Simulation summary

H interstitial in amorphous In-Ga-Sn-O (In:Ga:Sn = 1:1:1) / r2SCAN (remark: a learned potential made the glass; not checked against measurements; in r2SCAN it would probably ionise first at some sites) / standard deviation of the easiest single hop's barrier height over sites, for H hopping from metal to metal in charge state -1: 0.25 eV